First-principles data

CuOCl (Pna21) | r2SCAN+D3(BJ) (remark: doubtful) | cell length c 11.28 Å
Y5Mo2O12 (C2/m), +3% uniaxial strain along [100], other dimensions held | SevenNet-0 (machine-learned potential) | ΔE vs. the undeformed cell 9.097 meV atom⁻¹ | tension-positive uniaxial stress 6.897 GPa